First-principles data

1. InGa2AlS4 (space group P3m1): PBE+D3(BJ) mean electron effective mass 0.66 m_e
2. wurtzite AlSb, -4.5% biaxial strain in the (0001) plane: DFT (PBE) mean electron effective mass 0.28 m_e; vs observed: unstrained AlSb (F-43m): electron mass = 0.3 m_e (mean value)
3. Cd3ZnSeTe3 (space group R3m, No. 160): DFT-LDA mean electron effective mass 0.06 m_e
4. SbF3 (space group Fm-3m, No. 225): DFT (PBEsol) mean electron effective mass 0.50 m_e